ωB97M-V/SMD//B3LYP-D4 with no outer waters gives [Fe(C$_3$H$_4$N$_2$)(H$_2$O)$_5$]2+ in water (octahedral, quintet, ligand bound by 1 ring N, protonated at ring N; ligand, in any protonation state: pyrazole) a Fe–ligand Wiberg bond order (ring N donor) of 0.22, a minimum iron–water Wiberg bond index of 0.12 and a WBI_max(Fe–OH₂) of 0.16.

ωB97M-V/SMD//B3LYP-D4 with no outer waters gives [Fe(C$_2$H$_2$N$_3$)(H$_2$O)$_5$]⁺(aq) (octahedral, quintet, ligand bound by 1 ring N; ligand, in any protonation state: 1,2,4-triazole) a Fe–ligand Wiberg bond order (ring N donor) of 0.25, a minimum iron–water Wiberg bond index of 0.14 and a WBI_max(Fe–OH₂) of 0.16.

ωB97M-V/SMD//B3LYP-D4 with no outer waters predicts that [Fe(C$_3$H$_4$N$_2$)$_2$(H$_2$O)$_4$]³⁺(aq) (octahedral, sextet, ligand bound by 2 ring N, protonated at ring N ×2; ligand, in any protonation state: pyrazole) has a Fe–ligand Wiberg bond order (ring N donor) of 0.34, a minimum iron–water Wiberg bond index of 0.21 and a WBI_max(Fe–OH₂) of 0.25.

ωB97M-V/SMD//B3LYP-D4 with no outer waters predicts that [Fe(C$_2$H$_3$N$_3$)(H$_2$O)$_5$]³⁺(aq) (octahedral, sextet, ligand bound by 1 ring N, protonated at ring N; ligand, in any protonation state: 1,2,4-triazole) has a Fe–ligand Wiberg bond order (ring N donor) of 0.31, a minimum iron–water Wiberg bond index of 0.24 and a WBI_max(Fe–OH₂) of 0.27.

ωB97M-V/SMD//B3LYP-D4 with no outer waters gives aqueous [Fe(CH3N5)(OH)2(H2O)3]⁺ (distorted octahedral, sextet, ligand bound by 1 ring N, protonated at ring N; ligand, in any protonation state: 5-aminotetrazolate) a Fe–ligand Wiberg bond order (ring N donor) of 0.24, a lowest Fe–OH WBI of 0.55, a largest Fe–O(hydroxo) Wiberg bond index of 0.58, a minimum iron–water Wiberg bond index of 0.13 and a WBI_max(Fe–OH₂) of 0.18.

ωB97M-V/SMD//B3LYP-D4 with no outer waters gives [Fe(C$_3$H$_4$N$_2$)(OH)(H$_2$O)$_4$]2+ in water (octahedral, sextet, ligand bound by 1 ring N, protonated at ring N; ligand, in any protonation state: imidazole) a Fe–ligand Wiberg bond order (ring N donor) of 0.30, a Fe–hydroxido Wiberg BO of 0.70, a minimum iron–water Wiberg bond index of 0.16 and a WBI_max(Fe–OH₂) of 0.21.

ωB97M-V/SMD//B3LYP-D4 with no outer waters predicts that [Fe(C$_3$H$_4$N$_2$)(H$_2$O)$_5$]³⁺(aq) (octahedral, sextet, ligand bound by 1 ring N, protonated at ring N; ligand, in any protonation state: pyrazole) has a Fe–ligand Wiberg bond order (ring N donor) of 0.36, a minimum iron–water Wiberg bond index of 0.22 and a WBI_max(Fe–OH₂) of 0.26.

ωB97M-V/SMD//B3LYP-D4 with no outer waters gives [Fe(C$_6$H$_4$N$_3$)(H$_2$O)$_5$]⁺(aq) (octahedral, quintet, ligand bound by 1 ring N; ligand, in any protonation state: benzotriazole) a Fe–ligand Wiberg bond order (ring N donor) of 0.21, a minimum iron–water Wiberg bond index of 0.15 and a WBI_max(Fe–OH₂) of 0.17.